Computed values

r2SCAN predicts that an O atom (bonded to 1 In and 3 Zn; 3.20 Å from the defect) at an O vacancy (charge 0; the missing O was bonded to 2 Ga and 1 Zn; nearest metals Ga at 1.1 Å, Zn at 2.1 Å, Ga at 2.8 Å, Ga at 3.0 Å and Ga at 3.2 Å) in amorphous-phase InGaZnO4 (remark: not checked against measurements; a learned potential made the glass; with the core hole its sign may differ) has an initial-state O 1s binding-energy shift (relative to its element's mean in the defect-free film) of 0.02 eV and an initial-state O 1s binding-energy shift (relative to the same atom without the defect) of 0.09 eV.